compound, case, functional, remark, contribution of the gas-phase electronic energy to Δ‡G at T = 25 °C [kJ mol⁻¹], implicit solvation contribution to the free energy barrier at 25 °C [kJ mol⁻¹], ZPE contribution to ΔG‡ at 25 °C [kJ mol⁻¹], thermal enthalpy contribution to the Gibbs free energy of activation at 25 °C [kJ mol⁻¹], −TΔS contribution to ΔG‡ at 25 °C [kJ mol⁻¹]
"aq. HOCl oxidation of GeH2(SiH3)-SiH3 (Ge-Si bond, SiGe cluster model)", "+3 explicit H2O, 1 M etchant, 1-step oxidation", ωB97M-V/SMD//B3LYP-D4, this method missed its lab check; ωB97M-V's barriers for Ge and SiGe are far above those from measured etch rates, 101.8, -53.5, 2.7, 0.3, 51.7
"aqueous SiF3-OPO(OH)2 + HF2⁻ reaction (Si–O cleavage, cluster model of phosphosilicate glass)", "3 added explicit waters, c(etchant) = 1 mol/L, along the associative path", ωB97M-V/SMD//B3LYP-D4, this method missed its lab check, 112.2, -81.1, 1.3, 1.3, -3.0
Si–Si bond oxidation by H2O2 in water (SiH2(OH)-Si(SiH3)2GeH3 cluster model of SiGe), "stepwise oxidative pathway, 1 M etchant, 3 added explicit waters", ωB97M-V/SMD//B3LYP-D4, this method missed its lab check, -21.8, 47.7, 2.9, -1.9, 58.7
the aqueous cleavage of the Si-H bond of SiH(SiH3)2-H (a cluster model of silicon) by HF2⁻ with NH4⁺, "3 further explicit waters, etchant at 1 mol/L, its parts already together, associative path", ωB97M-V/SMD//B3LYP-D4, this method missed its lab check, 85.8, -54.4, 1.7, 0.7, 49.5
the aqueous cleavage of the Si-H bond of Si(SiH3)(NH2)(OH)-H (a cluster model of silicon with nitrogen) by F⁻, "3 further explicit waters, etchant at 1 mol/L, associative path", ωB97M-V/SMD//B3LYP-D4, this method missed its lab check, -52.7, 52.8, 13.0, -3.2, 58.8
Y–O bond cleavage in Y(OH)F(H2O)-OY(OH)2(H2O) (a cluster model of Y2O3) by F⁻ in aqueous solution, "with 3 extra explicit water molecules and 1 M etchant, route where the new group first attaches to the metal", ωB97M-V/SMD//B3LYP-D4, "this method missed its lab check; the metal has fewer neighbors than in many solids, so may react far more easily than its film; the metal may hold too few waters; ωB97M-V's barriers on metals are below measured ones; forms with a further bridge, which can be much lower, were left out", 24.2, 18.2, 0.0, -3.6, 6.6
H2F3⁻-mediated Si–N bond breaking in the Si(NHSiH3)2F-NHSiH3 cluster model of silicon nitride in water, "3 added explicit waters, c(etchant) = 1 mol/L, along the associative path", ωB97M-V/SMD//B3LYP-D4, this method missed its lab check; ωB97M-V's Si-N barriers are far below those from measured etch rates, -71.2, 49.7, 5.3, -1.6, 61.2
the aqueous cleavage of the Si-O bond of Si(OSiH3)2Cl-OSiH3 (a cluster model of SiO2) by HF, "3 further explicit waters, etchant at 1 mol/L, associative path", ωB97M-V/SMD//B3LYP-D4, this method missed its lab check, 5.6, -22.9, 7.7, -3.3, 65.5